| Crystal | Space group | Case | Theory | Result |
|---|---|---|---|---|
| barium vanadium oxide (BaVO3) | P2_1/m | - | PBEsol+DMFT | largest persistent d-electron local moment in the paramagnet 0.996 μ_B; instantaneous d-shell moment (maximum over sites) 1.585 μ_B |
| Zr4CrN5 | R-3m | +1.2% uniaxial strain along [0001] | PBEsol+DMFT | largest persistent d-electron local moment in the paramagnet 2.099 μ_B; instantaneous d-shell moment (maximum over sites) 2.556 μ_B |
| Cd3MnS3Se | Amm2 | (001)-plane biaxial strain: -1% | PBEsol+DMFT | largest persistent d-electron local moment in the paramagnet 4.785 μ_B; instantaneous d-shell moment (maximum over sites) 4.807 μ_B |
| inverse perovskite Ti3InN | - | (111)-plane biaxial strain: -2.4% | PBEsol+DMFT | largest persistent d-electron local moment in the paramagnet 0.240 μ_B; instantaneous d-shell moment (maximum over sites) 1.618 μ_B; quasiparticle mass enhancement 1/Z 1.309 |
| MnIn12 | Im-3 | - | PBEsol+DMFT | largest persistent d-electron local moment in the paramagnet 3.669 μ_B; instantaneous d-shell moment (maximum over sites) 3.784 μ_B |
| Mo-Al compound Mo5Al2 | R-3m | - | PBEsol+DMFT | largest persistent d-electron local moment in the paramagnet 0.133 μ_B; instantaneous d-shell moment (maximum over sites) 1.765 μ_B; quasiparticle mass enhancement 1/Z 1.112 |
| W-Nb compound W5Nb | P4/mmm | - | PBEsol+DMFT | largest persistent d-electron local moment in the paramagnet 0.035 μ_B; instantaneous d-shell moment (maximum over sites) 1.702 μ_B; quasiparticle mass enhancement 1/Z 1.014 |
| Ca4Cu2S5O | C2/m | - | PBEsol+DMFT | largest persistent d-electron local moment in the paramagnet 0.015 μ_B; instantaneous d-shell moment (maximum over sites) 0.527 μ_B |
| tetragonal palladium(II) fluoride | - | initial structure: rutile | PBEsol+DMFT | largest persistent d-electron local moment in the paramagnet 1.854 μ_B; instantaneous d-shell moment (maximum over sites) 1.894 μ_B |
| cubic niobium(IV) carbide | - | (110)-plane biaxial strain: -1.6% | PBEsol+DMFT | largest persistent d-electron local moment in the paramagnet 0.071 μ_B; instantaneous d-shell moment (maximum over sites) 1.652 μ_B; quasiparticle mass enhancement 1/Z 1.054 |
| calcium palladium phosphide (CaPdP) | P6_3/mmc | +2% equibiaxial strain in (10-10), other strain components zero | PBEsol+DMFT | largest persistent d-electron local moment in the paramagnet 0.030 μ_B; instantaneous d-shell moment (maximum over sites) 0.682 μ_B; quasiparticle mass enhancement 1/Z 1.018 |
| Zr-Pd-In compound Zr3Pd4In2 | P-3m1 | - | PBEsol+DMFT | largest persistent d-electron local moment in the paramagnet 0.013 μ_B; instantaneous d-shell moment (maximum over sites) 0.803 μ_B; quasiparticle mass enhancement 1/Z 1.011 |